First-principles data

Rb2Au2SeS (space group #38); r2SCAN+rVV10 shifted to the HSE06 gap; zero-frequency electronic refractive index 2.19; electronic dielectric constant 4.80; index of refraction at 589 nm 2.31; static electronic birefringence 0.385; optical birefringence at 589 nm 0.460; Abbe coefficient 13
K3Nd2SbTe6 (space group C2/m); r2SCAN+rVV10 shifted to the HSE06 gap; zero-frequency electronic refractive index 2.80; electronic dielectric constant 7.81; index of refraction at 589 nm 3.37; static electronic birefringence 0.286; optical birefringence at 589 nm 0.647; direct absorption onset at α = 1 μm⁻¹ 2.47 eV
Rb2Sn3Br8 (space group #12); r2SCAN+rVV10 shifted to the HSE06 gap; zero-frequency electronic refractive index 2.01; electronic dielectric constant 4.05; index of refraction at 589 nm 2.11; static electronic birefringence 0.029; optical birefringence at 589 nm 0.034; Abbe coefficient 13
Rb2KNpSe4 (space group #10); r2SCAN+rVV10 shifted to the HSE06 gap; zero-frequency electronic refractive index 2.54; electronic dielectric constant 6.43; index of refraction at 589 nm 2.31; static electronic birefringence 0.466; optical birefringence at 589 nm 0.372; direct absorption onset at α = 1 μm⁻¹ 1.06 eV
Sn3O2F2 (space group #62); r2SCAN+rVV10 shifted to the HSE06 gap; zero-frequency electronic refractive index 2.04; electronic dielectric constant 4.17; index of refraction at 589 nm 2.14; static electronic birefringence 0.070; optical birefringence at 589 nm 0.103; Abbe coefficient 13
Cs2AgLaI6 (space group #164); r2SCAN+rVV10 shifted to the HSE06 gap; zero-frequency electronic refractive index 2.01; electronic dielectric constant 4.03; index of refraction at 589 nm 2.09; static electronic birefringence 0.004; optical birefringence at 589 nm 0.014; Abbe coefficient 16
MgZn2Se3 (space group #9); r2SCAN shifted to the HSE06 gap; zero-frequency electronic refractive index 2.33; electronic dielectric constant 5.42; index of refraction at 589 nm 2.46; static electronic birefringence 0.006; optical birefringence at 589 nm 0.010; Abbe coefficient 12
BaSrPuN3 (space group #15); r2SCAN shifted to the HSE06 gap; zero-frequency electronic refractive index 2.82; electronic dielectric constant 7.95; index of refraction at 589 nm 2.63; static electronic birefringence 0.671; optical birefringence at 589 nm 0.230; direct absorption onset at α = 1 μm⁻¹ 1.24 eV
Na2Ti(OH)6 (space group R-3); r2SCAN+rVV10 shifted to the HSE06 gap; zero-frequency electronic refractive index 1.69; electronic dielectric constant 2.85; index of refraction at 589 nm 1.72; static electronic birefringence 0.041; optical birefringence at 589 nm 0.039; Abbe coefficient 33
BaSrTeS (space group #160); r2SCAN+rVV10 shifted to the HSE06 gap; zero-frequency electronic refractive index 2.25; electronic dielectric constant 5.04; index of refraction at 589 nm 2.40; static electronic birefringence 0.014; optical birefringence at 589 nm 0.005; direct absorption onset at α = 1 μm⁻¹ 2.87 eV
MnGeCl4 (space group #12); r2SCAN+U+rVV10 shifted to the HSE06 gap; zero-frequency electronic refractive index 2.04; electronic dielectric constant 4.14; index of refraction at 589 nm 2.10; static electronic birefringence 0.118; optical birefringence at 589 nm 0.133; Abbe coefficient 21
LiCuPa2S5 (space group Cmc21); r2SCAN shifted to the HSE06 gap; zero-frequency electronic refractive index 3.89; electronic dielectric constant 15.2; index of refraction at 589 nm 3.22; static electronic birefringence 0.781; optical birefringence at 589 nm 0.742; direct absorption onset at α = 1 μm⁻¹ 0.70 eV
C7H3Br2N (space group #12); r2SCAN+rVV10 shifted to the HSE06 gap; zero-frequency electronic refractive index 1.88; electronic dielectric constant 3.54; index of refraction at 589 nm 1.94; static electronic birefringence 0.469; optical birefringence at 589 nm 0.530; Abbe coefficient 20
CsSrNbSe4 (space group #11); r2SCAN+rVV10 shifted to the HSE06 gap; zero-frequency electronic refractive index 2.33; electronic dielectric constant 5.41; index of refraction at 589 nm 2.55; static electronic birefringence 0.071; optical birefringence at 589 nm 0.119; direct absorption onset at α = 1 μm⁻¹ 2.76 eV
Li2USnCl8 (space group P-1); r2SCAN+U shifted to the HSE06 gap; zero-frequency electronic refractive index 1.79; electronic dielectric constant 3.22; index of refraction at 589 nm 1.84; static electronic birefringence 0.105; optical birefringence at 589 nm 0.127; Abbe coefficient 22
FrTiSe2 (space group #15); r2SCAN+rVV10 shifted to the HSE06 gap; zero-frequency electronic refractive index 2.18; electronic dielectric constant 4.76; index of refraction at 589 nm 2.35; static electronic birefringence 0.393; optical birefringence at 589 nm 0.569; direct absorption onset at α = 1 μm⁻¹ 2.45 eV